{"compound": "Gd2Ni", "space_group": "P63/mmc", "method": "r2SCAN", "atomic volume [Å^3/atom]": 26}
{"compound": "BaRh2B2(001) slab", "space_group": "I4/mmm", "method": "r²SCAN+rVV10", "work function φ [eV]": 2.2}
{"compound": "Ge, doped with 10^20.28 cm⁻³ Ga, grown at 840 °C", "method": "HSE (25% exact exchange in Si, 33% in Ge)", "acceptor ionisation energy [eV]": 0.00983}
{"compound": "BaRh2Pb2", "space_group": "I4/mmm", "method": "PBE", "atomic volume [Å^3/atom]": 26}
{"compound": "WS2 with 25% MoS2, doped with 10^20.62 cm⁻³ Ta, grown at 800 °C with anion share 1 and 10^−4 bar of hydrogen, annealed at 675 °C", "method": "Our DFT code (r²SCAN)", "remark": "hydrogen from H2 or its compound with the anion, whichever gives it the lower chemical potential; an upper limit", "log10 of the compensating charge density in cm⁻³": 12}
{"compound": "Si: silicon with 3 H added and 1 Si removed, in charge state +1, structure dc8f0a", "method": "Our DFT code (PBEsol)", "E_rel (start = 0) [eV]": -1.31}
{"compound": "La4NiBe", "space_group": "Amm2", "method": "r2SCAN", "atomic volume [Å^3/atom]": 29}
{"compound": "CsSr4Ge5", "space_group": "Cmcm", "method": "PBE", "theoretical band gap E_g [eV]": 0.0}
{"compound": "ordered Ba0.5Sr0.5O", "space_group": "P4/nmm", "method": "r2SCAN", "atomic volume [Å^3/atom]": 19}
{"compound": "CsTlSnCl6", "space_group": "F-43m", "method": "r²SCAN+rVV10", "atomic volume [Å^3/atom]": 28}
{"compound": "BaIr2B2H", "space_group": "P4/mmm", "method": "r2SCAN", "net spin moment [μ_B/atom]": 0.0}
{"compound": "Pt2SnSb", "space_group": "P-6m2", "method": "PBEsol", "mass density [g cm⁻³]": 12.92, "density of states at the Fermi level [per eV per atom]": 0.36}
{"compound": "LaMgSn(112) slab", "space_group": "Pnma", "method": "r2SCAN", "surface energy per unit area [J/m2]": 0.8}
{"compound": "surface of H2N–Si–CH2–Si–CCH dimer units", "method": "Quantum ESPRESSO (PBE, equivalent core)", "Si 2p binding energy shift of the left atom [eV]": 0.69, "Si(2p) core-electron binding energy shift at the right atom [eV]": 0.86}
{"compound": "Sc3CoC4(110) slab", "space_group": "Immm", "system": "treated as non-magnetic", "method": "r2SCAN", "surface energy per unit area [J/m2]": 1.9}
{"compound": "CaCoSi", "space_group": "P4/nmm", "method": "r2SCAN", "atomic volume [Å^3/atom]": 18}